compound	symmetry	theory	remark	result
Sc₄Pd₅Cu	No. 123	r2SCAN	-	imaginary part of the interband dielectric function at 3 eV 6.6; imaginary part of the interband dielectric function at 5 eV 12
Sr3Pd7Ag2	R-3m	r2SCAN	-	L* (CIELAB colour) 80; CIELAB a* -1; color parameter b* 7; C* (CIELAB color) 7
Ba₂Yb(BO₃)₂Cl	No. 11	r2SCAN	-	average electron effective mass 13.00 m_0
Ag₃Mo₂O₈	No. 64	HSE06	-	calculated band gap in one spin channel 4.02 eV
Rb2Pm2NpS6	C2/m	r2SCAN+rVV10	4f levels left out	hull distance 15 meV per atom; density 4.40 g/cm3; total magnetic moment without the 4f contribution 0.00 μB per formula unit
C₁₀H₆I₂	No. 9	r2SCAN + SOC	-	valence-band spin splitting 23 meV; valence-band linear Rashba/Dresselhaus spin-splitting coefficient 0.14 eV Å; spin splitting ΔCB 0.00 meV
Ta₂CSe₂	No. 164	r2SCAN+rVV10	-	principal EFG component Vzz at the Ta site -7.66 ×10²¹ V/m²; (Vxx − Vyy)/Vzz at the Ta site 0.00; size of the Ta NMR quadrupolar coupling CQ 587 MHz; highest nuclear quadrupole resonance frequency of tantalum 126 MHz; principal EFG component Vzz at the C site 0.05 ×10²¹ V/m²; (Vxx − Vyy)/Vzz at the C site 0.00
Cs₂SnBr₂Cl₂	No. 139	r2SCAN+rVV10	-	hole effective mass in the ab plane 0.15 m_0
La6RhGe2S14	P1	r2SCAN	-	mean Bader basin volume V_Bader of La 20.8 Å³; mean Bader basin volume V_Bader of Rh 16.2 Å³; mean Bader basin volume V_Bader of Ge 12.1 Å³; mean Bader basin volume V_Bader of S 27.0 Å³
Sr5AlI5	C2/m	r2SCAN+rVV10	-	3p orbital population per Al atom (occupied states) 4.1; centre of gravity of the occupied Al 3p states with respect to the top of the valence band -0.33 eV; 5p orbital population per I atom (occupied states) 5.7; centre of gravity of the occupied I 5p states with respect to the top of the valence band -4.90 eV
MgNiGa4	Cmcm	r2SCAN	-	elastic stiffness constant C44 46.8 GPa; elastic stiffness constant C55 47.2 GPa; elastic stiffness constant C66 25.7 GPa
Ti₃Rh₄Cu	No. 166	r2SCAN	elastically unstable	density 9.08 g/cm3
La₂CoGa₂	No. 12	r2SCAN	-	5d orbital population per La atom (occupied states) 2.3; lanthanum 5d band centre (filled states only, Fermi level at zero) -1.85 eV; 4f orbital population per La atom (occupied states) 0.2; lanthanum 4f band centre (filled states only, Fermi level at zero) -1.21 eV; 3d orbital population per Co atom (occupied states) 7.7; cobalt 3d band centre (filled states only, Fermi level at zero) -2.10 eV
PdTiO₄	No. 65	r2SCAN	-	L* (CIELAB colour) 67; CIELAB a* 0.00; color parameter b* -3; C* (CIELAB color) 3
LaCo₃Si₂	No. 191	r2SCAN	-	bulk resistivity times mean free path along the axis where the product is largest 38.6 ×10⁻¹⁶ Ω m²
Nb2NiSe6	C2/m	r2SCAN+rVV10	-	free-carrier plasma frequency 1.98 eV; vF,rms 4.09 ×10⁵ m/s; bulk resistivity × electron mean free path 55.3 ×10⁻¹⁶ Ω m²; smallest principal plasma frequency 0.41 eV; plasma frequency along the direction where it is highest 3.22 eV; ρλ along the most favorable axis 22.1 ×10⁻¹⁶ Ω m²